Simulation summary

When bismuth oxyselenide in I4/mmm, no. 139 (+2.25% shear, axes [001] and [100]) is calculated with PET-OMAD-S+D3(BJ) (machine-learned potential), the E_strained − E_unstrained is 0.680 meV atom⁻¹ and the stress in shear is 0.554 GPa.

We ran MACE-MPA-0 (machine-learned potential) on BaTiAs2O8 in P-3, no. 147 (+1.5% biaxial strain parallel to (0001)) and found that its E_strained − E_unstrained is 1.210 meV atom⁻¹ and its average in-plane normal stress (+ tensile, − compressive) is 0.835 GPa.

When Sr3Zn2Sn2 in Immm, no. 71 (+3% equibiaxial strain in (001), other strain components zero) is calculated with SevenNet-0 (machine-learned potential), the E_strained − E_unstrained is 13.34 meV atom⁻¹ and the average in-plane normal stress (+ tensile, − compressive) is 2.176 GPa.

We ran PET-OMat-S (machine-learned potential) on TaCo4Cu in F-43m, no. 216 (+4.5% equibiaxial strain in (001), other strain components zero) and found that its E_strained − E_unstrained is 54.69 meV atom⁻¹ and its average in-plane normal stress (+ tensile, − compressive) is 14.56 GPa.

We ran MACE-MPA-0 (machine-learned potential) on antiperovskite Sr3SnO in Pm-3m, no. 221 (-3% biaxial strain parallel to (001)) and found that its E_strained − E_unstrained is 16.79 meV atom⁻¹ and its average in-plane normal stress (+ tensile, − compressive) is -3.498 GPa.

We ran MS-B86bl on PtLi7 in Fm-3m, no. 225 (+2% biaxial strain parallel to (001)) and found that its E_strained − E_unstrained is 1.005 meV atom⁻¹ and its average in-plane normal stress (+ tensile, − compressive) is 0.546 GPa.

We ran PET-OMat-S (machine-learned potential) on BaSrPbF6 in Imm2, no. 44 (uniaxial [100] strain of -1%) and found that its E_strained − E_unstrained is 0.401 meV atom⁻¹ and its uniaxial stress σ (positive in tension) is -0.685 GPa.

When ordered Cd0.5Hg0.5S0.5Se0.5 in P3m1, no. 156 (-2.4% biaxial strain parallel to (0001)) is calculated with DFT (PBEsol), the E_strained − E_unstrained is 8.668 meV atom⁻¹ and the average in-plane normal stress (+ tensile, − compressive) is -2.082 GPa.

We ran DFT (r2SCAN) on Zr3HfO8 in Pmm2 (+4.5% shear strain between [100] and [010]) and found that its E_strained − E_unstrained is 12.54 meV atom⁻¹ and its stress in shear is 7.944 GPa.

When ordered Sc3Mg0.5Zn0.5O in Fm-3m, no. 225 (+0.8% biaxial strain parallel to (110)) is calculated with PET-OMat-S (machine-learned potential), the E_strained − E_unstrained is 1.372 meV atom⁻¹ and the average in-plane normal stress (+ tensile, − compressive) is 1.552 GPa.

We ran DFT (PBEsol) on cubic barium titanate in Pm-3m, no. 221 (-1.6% biaxial strain parallel to (001)) and found that its E_strained − E_unstrained is 7.607 meV atom⁻¹ and its average in-plane normal stress (+ tensile, − compressive) is -6.109 GPa.

We ran PET-OMat-S (machine-learned potential) on Ba2CoAuN in P4/mmm (+1% biaxial strain in the (001) plane, other dimensions held) and found that its E_strained − E_unstrained is 1.985 meV atom⁻¹ and its average in-plane normal stress (+ tensile, − compressive) is 1.280 GPa.